{"formula": "rutile SnO2", "sg": "P42/mnm", "case": "Al on Sn's site next to Ta on Sn's site, charge 0", "xc": "DFT-r2SCAN", "Bader charge of one Sn atom 4.7 Å from the defect center [e]": 2.56, "Bader charge of one Sn atom 4.9 Å from the defect center [e]": 2.57}
{"formula": "amorphous SiO2 with 4.1 OH per nm²", "case": "Sn atom (in C4H12N2Sn; bonded to 2 N, and to 2 O of the surface) of the adsorbed product of the step O-H* + O-Sn(NMe2)3* → (O)2Sn(NMe2)2* + HNMe2 (earlier: Sn(NMe2)4 binds at O-H and loses NMe2 as HNMe2), coverage 0.69 per nm²", "xc": "r²SCAN on r²SCAN+rVV10 geometries", "remark": "one small patch, and a learned potential made the glass; the surface is metastable, as it has a lower form; the product may have lower forms", "Q_Bader of Sn (ground state) [e]": 2.23, "Bader charge on Sn in the core-hole state, including the charge of the hole [e]": 2.46, "Bader electron gain ΔN of the adsorbate in response to core ionization (overestimates the transferred charge)": 0.28}